1. hydroxylated (010) surface of β-Ga₂O₃ with OH densities of 5.8 nm⁻² (terminal) and 5.8 nm⁻² (bridging), surface Ga atom (bonded to 5 O, and to Br of the adsorbate; 1.7 Å below the adsorbate-free surface's top heavy atom) beside reacted HBr (split into Br (on Ga) and H (on O)), coverage 0.73 per nm²: PBEsol ΔSCF on r2SCAN+rVV10 geometries (remark: its lab check passed, but had no case like this; other products may be lower) Ga 2p3/2 binding energy shift relative to the substrate peak 0.02 eV
2. clean (101̄0) surface of GaN, surface Ga atom (bonded to 3 N, and to Cl of the adsorbate; 0.1 Å above the adsorbate-free surface's top heavy atom) beside reacted Cl2 (split into Cl (on N) and Cl (on Ga)), coverage 1.01 per nm²: HSE06 ΔSCF on r2SCAN+rVV10 geometries (remark: its lab check passed, but had no case like this; other products may be lower) Ga 2p3/2 binding energy shift relative to the substrate peak 0.79 eV